First-principles data

| Formula | Space group | Theory | Result |
|---|---|---|---|
| GaSb, doped with 10^19.3 cm⁻³ Zn, grown at 525 °C with anion share 0.5 | - | HSE (33% exact exchange) with PBEsol spin-orbit shift | acceptor level 0.0106 eV |
| K2Mg(SeO3)2 | R-3m | DFT (r2SCAN) | volume 14.8 Å³ per atom |
| LuAc2Mg | Fm-3m | DFT (r2SCAN) | density 7.59 g/cm³; cohesive energy 3.25 eV/atom; states at Fermi level 0.905 per eV per atom |
| Rh3InC | Pm-3m | DFT (r2SCAN) | volume 13.6 Å³ per atom |